DFT results

- Cu₂SiTe₃ in No. 44: MACE-MPA-0 (machine-learned potential) average volume per atom 26.8 Å3/atom
- Au₆Sn₂Bi₃Sb in No. 38, under uniaxial strain of +0.8% in the [001] direction: r²SCAN calculated electronic band gap 0.00 eV
- Rh₃Cd₂In in No. 123: LDA density of electronic states g(E) within roughly 0.2 eV on either side of the Fermi level 0.466 states/eV per atom
- CoNiCu in No. 156: PBEsol+DMFT largest long-lived d-shell local moment in the paramagnetic state 1.001 Bohr magnetons, max. instantaneous d moment 1.662 Bohr magnetons, quasiparticle mass enhancement 1/Z 2.461
- AgHgPS₂O₂ in No. 5: r²SCAN E_f -0.90 eV per atom
- LuCu₂Al₃ in No. 191: rMS-RPBEl (remark: doubtful: it includes the strain energy of another functional's geometry) E_f -0.39 eV per atom
- La₂Hf₂O₅Se₂ in No. 139, (001)-plane biaxial strain: -0.75%: SevenNet-0 (machine-learned potential) E_strain 0.993 meV/atom, mean in-plane normal stress in the tension-positive convention -1.138 GPa
- Tl2Li2SeTe in P4mm: PBEsol (remark: doubtful: two programs disagree under PBEsol) hole effective mass (harmonic mean over directions) 0.483 m₀
- PtPdNi₅ in No. 44, lattice parameters set to CoPdNi₅ values: r²SCAN density of electronic states g(E) within roughly 0.2 eV on either side of the Fermi level 1.109 states/eV per atom, spin polarization near the Fermi level -75.00 %, highest spin moment of any atom 0.795 Bohr magnetons
- NaC in No. 187: r²SCAN density of electronic states g(E) within roughly 0.2 eV on either side of the Fermi level 0.680 states/eV per atom, mean Fermi speed 5.016 10⁵ m/s, relative energy E_rel (reference: I41/acd structure) 2250 meV/atom
- SbCl5 in P63/mmc: r²SCAN+D3(BJ) CBM effective mass 0.45 m₀
- Nb₃Ru₂Mo₂ in No. 166: optB88-vdW density of electronic states g(E) within roughly 0.2 eV on either side of the Fermi level 0.955 states/eV per atom